DFT results

LAK predicts that O_i^{0} in Ge3Nb5 (#193) (32-atom cell, Ge-rich) (remark: doubtful: it includes the strain energy of another functional's geometry) has an E_f of -3.9 eV.

BEEF-vdW gives a neutral Fe-on-Pt antisite in FePtPdNi5 (P4/mmm) (32-atom cell, from the pure elements) (remark: doubtful: it includes the strain energy of another functional's geometry) an E_f of -0.3 eV.

LDA predicts that V_Al^{0} (next to 1 As and 3 P) in Al3As5In4P2 (#8) (56-atom cell, from the pure elements) (remark: doubtful: it includes the strain energy of another functional's geometry) has an E_f of 3.6 eV.

HSE06 gives Ge_Si^{0} in Ba2CuGeSi2 (#69) (24-atom cell, from the pure elements) (remark: doubtful: it includes the strain energy of another functional's geometry) an E_f of -0.2 eV.

r2SCAN gives H_i^{0} in ordered Hg0.2Zn0.8S (#82) (30-atom cell, from the pure elements) an E_f of 1.9 eV.

r2SCAN+SOC gives Y_i^{0} in In2NiY6 (#189) (27-atom cell, from the pure elements) (remark: doubtful: it includes the strain energy of another functional's geometry) an E_f of 1.9 eV.

LDA predicts that V_Hf^{0} (6-fold site) in Hf2Pd (#227) (24-atom cell, Pd-rich) (remark: doubtful: it includes the strain energy of another functional's geometry) has an E_f of 2.6 eV.

rVV10 gives V_Mo^{0} (next to 4 S and 2 Te) in ordered MoS1.5Te0.5 (#12) (24-atom cell, from the pure elements) an E_f of 4.2 eV.

AM05 gives V_Ge^{0} in Ge3Lu5O (#193) (36-atom cell, from the pure elements) (remark: doubtful: it includes the strain energy of another functional's geometry) an E_f of 3.8 eV.

vdW-DF-C09 predicts that Nb_Mo^{0} (next to 6 Se) in a sheet of Mo4NbSSe9 (30-atom cell, from the pure elements) (remark: doubtful: it includes the strain energy of another functional's geometry) has an E_f of -0.6 eV.

LDA predicts that a neutral Cu interstitial in CuSbF6 (Fm-3m) (32-atom cell, from the pure elements) (remark: doubtful: it includes the strain energy of another functional's geometry) has an E_f of 1.7 eV.

LDA gives a neutral Te-on-Hg antisite (site 5 of 5) in CdHg5STe5 (Cm) (36-atom cell, from the pure elements) (remark: doubtful: it includes the strain energy of another functional's geometry) an E_f of 1.6 eV.